Calculated properties

LDA run on 5-layer stack of BN in Ab Bc Ca Ac Ba stacking, registry given bottom first, anions in caps (remark: not checked against measurements) finished: lattice constant a (taken from the isolated layer and kept fixed) = 2.489 angstrom, electrostatic potential difference (vacuum above minus vacuum below) = 147.5 mV, P_2D (out of plane, positive upward) = 1.306 pC/m
optB86b-vdW run on a 5-layer stack of WSe2 in AbA CaC AbA CaC AbA stacking, sites lettered from the bottom, anions in capitals (remark: not checked against measurements) finished: lattice constant a (taken from the isolated layer and kept fixed) = 3.297 angstrom, E_b per interface = 24.82 meV/Å², electrostatic potential difference (vacuum above minus vacuum below) = 0.0 mV, P_2D (out of plane, positive upward) = 0.000 pC/m
optB86b-vdW run on bilayer α-In2Se3 (tetrahedral sides facing away from each other) sliding from AbBcA BaCcB to AbBcA CbAaC stacking, at 1 GPa vertical pressure, sites listed from the bottom up, capitals for anions (remark: not checked against measurements; a layer's own planes slip at some shifts, so it may keep its form only by symmetry) finished: lattice constant a (taken from the isolated layer and kept fixed) = 4.047 angstrom, change in the electrostatic potential step (top vacuum minus bottom vacuum) = -80.6 mV, switchable 2D polarisation (half the magnitude of the change in vertical dipole per unit area) = 0.357 pC/m